Calculated properties

fcc Cu Σ11 (113)[1-10] symmetric tilt grain boundary containing Mg solute, one segregated atom for every 0.85 nm² of boundary; GGA-PBEsol (remark: the same calculation in r2SCAN missed its lab check); minimum segregation energy over all sites, relative to a substitutional site in bulk Cu (negative if bound): -0.26 eV